Task: estimate the r²SCAN+rVV10 result for an O atom (in C5H9O2; bonded to C; accepting an H bond from O) of reacted tBuCOOH (split into C5H9O2 (on Si) and H (on O)) on dehydrated amorphous SiO2 with strained, exposed Si sites and 1.4 free OH/nm² (coverage 0.69 per nm²) (remark: one small patch, and a learned potential made the glass; the surface is metastable, as it has a lower form; other products may be lower).
Answer: internuclear distance of the oxygen-carbon bond 1.21 angstrom, d(H···A) of the H-bond accepted from O 2.01 angstrom and perpendicular height above the outermost heavy atom of the adsorbate-free substrate 0.8 angstrom